orthorhombic ordered Hf1.5Zr0.5N2O (Amm2, orthorhombic) by MACE-MPA-0 (machine-learned potential) → modulus of rigidity (Hill average) 34.64 GPa, polycrystalline Young's modulus (Hill) 95.27 GPa, maximum phonon frequency at Γ (simulation cell) 706.8 cm-1, energy relative to the composition-weighted average of Zr2N2O and Hf2N2O in their I4/mmm forms -5.237 meV atom⁻¹, Poisson's ratio (Voigt–Reuss–Hill average) 0.375, longitudinal wave velocity of the polycrystalline aggregate 5.083 km s⁻¹
CuAl2Se4 (I-42m) by SOGGA → V/N 22 Å³/atom